First-principles data

methylated amorphous SiO2 (a model of SiOCH), with 2.8 Si-CH3 and 1.4 OH per nm², (benzene)(1,3-cyclohexadiene)ruthenium adsorbed on a full inhibitor layer of (dimethylamino)trimethylsilane (bound by SiMe3(NMe2) + H* → SiC3H9* + C2H7N; 0.7 per nm²), 1.45 nm² cell
functional: transition-state theory on ωB97M-V//r2SCAN+rVV10
remark: not checked against measurements; one patch of a glass that a learned potential made; the slab may have a lower form; with estimated vibrations
Arrhenius activation energy of molecular desorption (250 °C): 0.61 eV
log10 of the rate constant of molecular desorption in s⁻¹ (150 °C): 10.6
log10 of the rate constant of molecular desorption in s⁻¹ (250 °C): 12.0
log10 of the rate constant of molecular desorption in s⁻¹ (350 °C): 13.0